DFT results

crystal & space group & theory & orbital-resolved DOS at E_F for La 5d (eV⁻¹ per La atom) & orbital-resolved DOS at E_F for La 4f (eV⁻¹ per La atom) & orbital-resolved DOS at E_F for Pd 4d (eV⁻¹ per Pd atom) & orbital-resolved DOS at E_F for Sb 5s (eV⁻¹ per Sb atom) & orbital-resolved DOS at E_F for Sb 5p (eV⁻¹ per Sb atom) \\
\hline
lanthanum palladium antimonide (LaPdSb) & P6₃/mmc & r²SCAN+rVV10 & 0.38 & 0.021 & 0.046 & 0.002 & 0.037 \\